{"compound": "HgBaS₂", "space_group": "Pmc2₁", "method": "GGA-PBE", "computed bandgap [eV]": 1.19}
{"compound": "BiRbCs₂F₆", "space_group": "Fm3̄m", "method": "r²SCAN", "computed bandgap [eV]": 5.26}